DFT results

Task: estimate the PBEsol result for MgAg<sub>3</sub>Zn<sub>3</sub> in No. 176.
Answer: atomic volume 16 Å³/atom

Q: What does HSE06+D3 give for AsSeCl in No. 11 (remark: doubtful: two programs disagree under rev-vdW-DF2)?
A: The unit-cell parameter a is 6.254 Å.